Computed values

Compound & System & Method & Remark & Segregation energy E_seg (zero: solute substituting in bulk TiSi2, negative: bound) [eV] \\
\hline
Mg on the Si site at the (113) twin boundary in C54 TiSi2 & in place of one silicon atom 0.5 Å off the boundary plane, one impurity atom per 0.72 nm², indexed with a < b < c & DFT (r2SCAN) & not checked against measurements & -0.62 \\